Computed values

Within scalar-relativistic PBE0, an isolated neutral Si–Tc atom pair (lowest electronic state found, head-on collision, by centre-of-mass energy) (remark: not checked against measurements) is found to have a minimum interatomic separation R_min in a collision at 1000 eV of 0.522 Å and a minimum interatomic separation R_min in a collision at 3000 eV of 0.3517 Å. Within scalar-relativistic Hartree-Fock, an isolated neutral Sn–Au atom pair (lowest electronic state found, head-on collision, by centre-of-mass energy) (remark: not checked against measurements) is found to have a minimum interatomic separation R_min in a collision at 1 eV of 2.124 Å, a minimum interatomic separation R_min in a collision at 3 eV of 1.998 Å, a minimum interatomic separation R_min in a collision at 10 eV of 1.789 Å, a minimum interatomic separation R_min in a collision at 30 eV of 1.555 Å, a minimum interatomic separation R_min in a collision at 100 eV of 1.280 Å and a minimum interatomic separation R_min in a collision at 300 eV of 1.022 Å. Within scalar-relativistic CCSD(T), an isolated neutral O–Ag atom pair (lowest electronic state found, head-on collision, by centre-of-mass energy) (remark: not checked against measurements) is found to have a minimum interatomic separation R_min in a collision at 1000 eV of 0.4554 Å and a minimum interatomic separation R_min in a collision at 3000 eV of 0.2952 Å. Within scalar-relativistic ωB97M-V, an isolated neutral Ni–Ta atom pair (lowest electronic state found, head-on collision, by centre-of-mass energy) (remark: not checked against measurements; lacks spin-orbit coupling, which matters here) is found to have a minimum interatomic separation R_min in a collision at 1 eV of 1.744 Å, a minimum interatomic separation R_min in a collision at 3 eV of 1.644 Å, a minimum interatomic separation R_min in a collision at 10 eV of 1.472 Å, a minimum interatomic separation R_min in a collision at 30 eV of 1.282 Å and a minimum interatomic separation R_min in a collision at 100 eV of 1.055 Å. an isolated neutral Cu–Rh atom pair (lowest electronic state found, head-on collision, by centre-of-mass energy) was studied in scalar-relativistic LDA (remark: not checked against measurements), where its minimum interatomic separation R_min in a collision at 1 eV equals 1.692 Å, its minimum interatomic separation R_min in a collision at 3 eV equals 1.619 Å, its minimum interatomic separation R_min in a collision at 10 eV equals 1.468 Å, its minimum interatomic separation R_min in a collision at 30 eV equals 1.278 Å, its minimum interatomic separation R_min in a collision at 100 eV equals 1.042 Å and its minimum interatomic separation R_min in a collision at 300 eV equals 0.820 Å. an isolated neutral Mg–Cr atom pair (lowest electronic state found, head-on collision, by centre-of-mass energy) was studied in scalar-relativistic MP2 (remark: not checked against measurements), where its minimum interatomic separation R_min in a collision at 1 eV equals 2.120 Å, its minimum interatomic separation R_min in a collision at 3 eV equals 1.849 Å, its minimum interatomic separation R_min in a collision at 10 eV equals 1.487 Å, its minimum interatomic separation R_min in a collision at 30 eV equals 1.179 Å, its minimum interatomic separation R_min in a collision at 100 eV equals 0.896 Å and its minimum interatomic separation R_min in a collision at 300 eV equals 0.634 Å. Within scalar-relativistic PBE0, an isolated neutral Cu–Ge atom pair (lowest electronic state found, head-on collision, by centre-of-mass energy) (remark: not checked against measurements) is found to have a minimum interatomic separation R_min in a collision at 1 eV of 1.717 Å, a minimum interatomic separation R_min in a collision at 3 eV of 1.624 Å, a minimum interatomic separation R_min in a collision at 10 eV of 1.445 Å, a minimum interatomic separation R_min in a collision at 30 eV of 1.232 Å, a minimum interatomic separation R_min in a collision at 100 eV of 0.995 Å and a minimum interatomic separation R_min in a collision at 300 eV of 0.785 Å. Within scalar-relativistic ωB97M-V, an isolated neutral As–Cs atom pair (lowest electronic state found, head-on collision, by centre-of-mass energy) (remark: not checked against measurements) is found to have a minimum interatomic separation R_min in a collision at 1000 eV of 0.675 Å and a minimum interatomic separation R_min in a collision at 3000 eV of 0.4749 Å. an isolated neutral Si–Pt atom pair (lowest electronic state found, head-on collision, by centre-of-mass energy) was studied in scalar-relativistic CCSD(T) (remark: not checked against measurements; lacks spin-orbit coupling, which matters here), where its minimum interatomic separation R_min in a collision at 1 eV equals 1.598 Å, its minimum interatomic separation R_min in a collision at 3 eV equals 1.552 Å, its minimum interatomic separation R_min in a collision at 10 eV equals 1.441 Å, its minimum interatomic separation R_min in a collision at 30 eV equals 1.273 Å, its minimum interatomic separation R_min in a collision at 100 eV equals 1.040 Å and its minimum interatomic separation R_min in a collision at 300 eV equals 0.810 Å. Within scalar-relativistic ωB97M-V, an isolated neutral Mn–Ru atom pair (lowest electronic state found, head-on collision, by centre-of-mass energy) (remark: not checked against measurements) is found to have a minimum interatomic separation R_min in a collision at 1000 eV of 0.598 Å and a minimum interatomic separation R_min in a collision at 3000 eV of 0.4173 Å. Within scalar-relativistic PBE0, an isolated neutral Li–Zr atom pair (lowest electronic state found, head-on collision, by centre-of-mass energy) (remark: not checked against measurements) is found to have a minimum interatomic separation R_min in a collision at 1000 eV of 0.3105 Å and a minimum interatomic separation R_min in a collision at 3000 eV of 0.1783 Å. Within scalar-relativistic LDA, an isolated neutral B–Sb atom pair (lowest electronic state found, head-on collision, by centre-of-mass energy) (remark: not checked against measurements) is found to have a minimum interatomic separation R_min in a collision at 1 eV of 1.512 Å, a minimum interatomic separation R_min in a collision at 3 eV of 1.446 Å, a minimum interatomic separation R_min in a collision at 10 eV of 1.300 Å, a minimum interatomic separation R_min in a collision at 30 eV of 1.092 Å, a minimum interatomic separation R_min in a collision at 100 eV of 0.828 Å and a minimum interatomic separation R_min in a collision at 300 eV of 0.613 Å.